DFT results

Compound  Space group  Method  Universal anisotropy factor AU
V4GeAsN2  P-6m2  r2SCAN  0.56
Dy3Pd2Ga9  Immm  r2SCAN  0.82
ScTi2ZnN  P4/mmm  r2SCAN  0.10
ErNiGe3  Cmmm  r2SCAN  0.43
Pd2Pt3Cu  P-3m1  r2SCAN  0.89
Y2Pd3Al9  C2/c  r2SCAN  0.03
Ni2MnAl  I4/mmm  r2SCAN  3.8
VWCr2  Fm-3m  r2SCAN  0.85
Ni6In2C  P4/mmm  r2SCAN  0.16
Cu3TeS  P2_1/m  r2SCAN+rVV10  2.3
MgIrZn  Imma  r2SCAN  0.48
Ti4Mn2Ga5  P2/m  r2SCAN  0.84
MgTi4SnC2  P-6m2  r2SCAN  0.40
LaRu2P  Cmcm  r2SCAN  0.36
Ba2PdCu3Ge4  P-4m2  r2SCAN  0.47
BaSrPd2In2  P-3m1  r2SCAN  5.6
LaCoSi  P2_1/c  r2SCAN  2.8
Y6WBi2  P-62m  r2SCAN+rVV10  0.22
VNiPt  Pmmm  r2SCAN  1.0
NbVCTe2  P3m1  r2SCAN+rVV10  2.6
La6ZnSi2  Immm  r2SCAN  0.02
La6Ru2RhAu  R3  r2SCAN  0.39
La6Ga2Sn  Immm  r2SCAN  0.50
Pt5Au  P4/mmm  r2SCAN  0.60
Ba2CaAu3Sn4  P-4m2  r2SCAN  0.10
Y2Ni3AgSn4  P-4m2  r2SCAN  0.70
Ba2AsTe4  P21/m  r2SCAN+rVV10  0.79
ScNi2RhB  P4/mmm  r2SCAN  5.4
Cr2NiRh5  I4/mmm  r2SCAN  0.65
AgSn2TeSe3  R-3m  r2SCAN+rVV10  9.4
PdPt4Ag  P4/mmm  r2SCAN  1.0
MgZr2Nb  P4/mmm  r2SCAN  1.4